DFT results

* IrGaGe2 (space group Cmcm), (110) surface, 10.7 Å film: vdW-DF3-opt2 density of states within about 0.2 eV of the Fermi energy 0.314 states/eV per atom
* ScRh2Ni (space group P4/mmm), Cu substituting for Ni, 1 in 8: HSE06 substitutional energy 0.1 eV
* Cu2Mg3Y2 (space group Cmmm): HSE06 (remark: doubtful: it relaxed to a cell whose proportions differ from the given one's by over 8%) density of states within about 0.4 eV of the Fermi energy 0.493 states/eV per atom
* Hf2SnSe6 (space group C2/m): r²SCAN+D3(BJ) calculated electronic band gap 0.4 eV
* (11-20) C3NTi2Zr2 surface (space group R-3m), 7.9 Å film: vdW-DF3-opt1 calculated electronic band gap 0.0 eV
* C11b AlCr2, point defect Nb_{Al}, 1 in 9: HSE06 density of states within about 0.4 eV of the Fermi energy 0.435 states/eV per atom
* Co5Fe11 (space group P4/mmm), neutral point defect v_{Co} (site 2 of 3), 32-atom cell, Fe-rich: PBEsol formation enthalpy 2.0 eV
* (11-20) ordered Ga0.4Al0.6P surface (space group R3m), 5.8 Å film: r²SCAN electron affinity χ 5.0 eV
* InSe3Y4 (space group I4/mmm), neutral point defect v_{In}, 32-atom cell, from the pure elements: r²SCAN formation enthalpy 2.0 eV
* (100) MnSn2Te4 surface (space group C2/m), 20.3 Å film: PBEsol+DMFT largest lasting magnetic moment of any d shell in the paramagnetic regime 3.759 Bohr magnetons, maximum instantaneous local moment of a d shell 3.875 Bohr magnetons
* (010) Pt5Ta surface (space group C2/m), 7.8 Å film: r²SCAN vacuum work function 5.2 eV
* As4Fe (space group C2/m): rev-vdW-DF2 density of states within about 0.2 eV of the Fermi energy 0.075 states/eV per atom